Simulation summary

C8H10Mn3N8O10 (P21/c) | r2SCAN+rVV10 | O–H nearest-neighbor distance: 0.98 Å | N–H nearest-neighbor distance: 1.02 Å | C–O nearest-neighbor distance: 1.25 Å | N–N nearest-neighbor distance: 1.32 Å | C–N nearest-neighbor distance: 1.35 Å | Mn–O nearest-neighbor distance: 2.10 Å
BaCuH3 (Cmc21) | DFT-r2SCAN | EFG Vzz (Ba): 9.14 ×10²¹ V/m² | barium electric field gradient (EFG) asymmetry parameter: 0.25 | abs(CQ) for Ba: 52.2 MHz | highest ν_NQR(Ba): 26.4 MHz | EFG Vzz (Cu): 2.10 ×10²¹ V/m² | copper electric field gradient (EFG) asymmetry parameter: 0.94